Q: What does r2SCAN give for Rh₅Ti [Cmmm]?
A: The nearest neighbours (Rh–Rh) is 2.68 Å and the nearest neighbours (Ti–Rh) is 2.68 Å.

Q: What does r2SCAN+rVV10 give for ZrPuK₂Te₄ [P2/m]?
A: The mean Bader basin volume (K) is 22.1 Å³, the mean Bader basin volume (Pu) is 23.2 Å³, the mean Bader basin volume (Zr) is 16.7 Å³ and the mean Bader basin volume (Te) is 46.6 Å³.